r2SCAN gives Al4HfZrC5 [R3m] (+3% biaxial strain in the (0001) plane, other dimensions held) a mean distance to the nearest neighbour of 2.119 Å, a shortest distance from Zr to its first shell of neighbours of 2.406 Å and a longest distance from Zr to its first shell of neighbours of 2.416 Å.
PBEsol gives vacancy-ordered double perovskite SnCs₂I₆ (+2% uniaxial strain along [001], other dimensions held) a mean distance to the nearest neighbour of 3.143 Å, a shortest distance from Sn to its first shell of neighbours of 2.873 Å and a longest distance from Sn to its first shell of neighbours of 2.880 Å.